Simulation summary

1. CdNa8Sb3 (Cm), middle pair: GGA-PBEsol minimum Cd–Cd separation 5.153 angstrom
2. Pd7CdSi4 (Cm), middle pair: r²SCAN (remark: doubtful: the cells may differ in a second way, such as a distortion that only some of them made, so their differences needn't come from the stated change) minimum Cd–Cd separation 3.392 angstrom
3. Ag16Cd2Na9 (Cmmm), close pair: GGA-PBEsol minimum Cd–Cd separation 2.880 angstrom